Rh4Co in C2/m
functional: PBEsol+SOC
net magnetic moment μ: 0.36 μ_B/atom

Tl2InTiCl6 in R-3
functional: vdW-DF
net magnetic moment μ: 0.10 μ_B/atom

Fe2PdNi in I4/mmm, (100) slab, film thickness 7.2 Å
functional: DFT (PBEsol)
net magnetic moment μ: 1.69 μ_B/atom

Ti4MnCo5 in P4/mmm
functional: DFT (r2SCAN)
net magnetic moment μ: 0.78 μ_B/atom

Cu3AgBi2O8 in P-1
functional: DFT (PBEsol)
net magnetic moment μ: 0.04 μ_B/atom

Hf2MnB2 in P4/mbm, (101) surface, 8.7 Å film
functional: DFT (PBEsol)
net magnetic moment μ: 0.20 μ_B/atom

Mn2Ga2Si, slab model of the (0001) surface, thickness ≈ 10 Å, indices referred to the ordered cell, Pb substituted for the outermost Ga
functional: SOGGA
net magnetic moment μ: 0.61 μ_B/atom

Fe2Co2Ge in R-3m
functional: v2-sregTM
net magnetic moment μ: 1.60 μ_B/atom

Ca2RuCuO6 in R3
functional: DFT (PBEsol)
net magnetic moment μ: 0.10 μ_B/atom

Li2UN2 in P-3m1, (11-20) slab, film thickness 6.9 Å
functional: mBEEF
net magnetic moment μ: 0.40 μ_B/atom

U2Ni2Sn in P4/mbm
functional: DFT (LDA)
net magnetic moment μ: 0.30 μ_B/atom

Fe4Co4PtNi in Amm2, (010) slab, film thickness 5.4 Å
functional: hybrid DFT (HSE06)
net magnetic moment μ: 2.19 μ_B/atom

CoPd in Pmma
functional: r2SCAN-L
net magnetic moment μ: 1.14 μ_B/atom
experiment: CoPd (Fm-3m): saturation moment per atom = 1.16 μB (extrapolated to 0 K and infinite field, magnetic induction)

MnFe4PtNi2 in Cm, (010) slab, film thickness 6.8 Å
functional: optPBE-vdW
net magnetic moment μ: 2.04 μ_B/atom

V2Sn2S3Se5 in Cm, ultrathin sheet, 1-layer slab
functional: rVV10
net magnetic moment μ: 0.13 μ_B/atom

MnSn4TeSe4 in I4/m
functional: DFT (r2SCAN)
net magnetic moment μ: 0.50 μ_B/atom

Ti4Ir2Co in R-3m, (10-11) surface, 10.9 Å film
functional: hybrid DFT (HSE06)
remark: doubtful: the run may have ended in a false, metastable or unconverged electronic or spin state
net magnetic moment μ: 0.35 μ_B/atom

MnRuSe2 in P-4m2
functional: rVV10
net magnetic moment μ: 0.51 μ_B/atom

FeBiSbF8 in Cm
functional: hybrid DFT (HSE06)
net magnetic moment μ: 0.36 μ_B/atom

Co3Ag2Cu2 in R3m
functional: DFT (PBEsol)
net magnetic moment μ: 0.70 μ_B/atom

Co7Ag3 in Amm2
functional: optPBE-vdW
net magnetic moment μ: 1.17 μ_B/atom

Fe3Co2Ni in P4mm, (110) surface, 6.9 Å film
functional: HISS
net magnetic moment μ: 2.35 μ_B/atom

Co3Ni in Pm-3m, (111) slab, film thickness 4.0 Å
functional: DFT (LDA)
remark: doubtful
net magnetic moment μ: 1.41 μ_B/atom

Pd2Co2Ni2SiGe2 in Pm
functional: DFT (PBEsol)
net magnetic moment μ: 0.08 μ_B/atom

MnCo5Zn2 in I4/mmm, (100) slab, film thickness 8.0 Å
functional: DFT (r2SCAN)
net magnetic moment μ: 1.50 μ_B/atom

FePd8Ni2 in C2/m
functional: r2SCAN+rVV10
net magnetic moment μ: 0.72 μ_B/atom

FeIr2Ni8 in C2/m, (001) slab, film thickness 10.9 Å
functional: DFT (PBEsol)
net magnetic moment μ: 0.86 μ_B/atom

Mg2Eu, slab model of the (10-10) surface, slab thickness of about 11 Å
functional: BEEF-vdW
net magnetic moment μ: 2.48 μ_B/atom

CoNiAuCuN in Pmmm
functional: hybrid DFT (HSE06)
net magnetic moment μ: 0.35 μ_B/atom

Ti4CrN5 in I4/mmm, (001) surface, 10.4 Å film
functional: HISS
remark: not the ground state
net magnetic moment μ: 0.26 μ_B/atom

CoPt2Ni in R-3m, (11-20) slab, film thickness 6.7 Å
functional: vdW-DF-cx
net magnetic moment μ: 0.85 μ_B/atom

HfZrRu2Co8 in P-4m2
functional: DFT (r2SCAN)
net magnetic moment μ: 1.27 μ_B/atom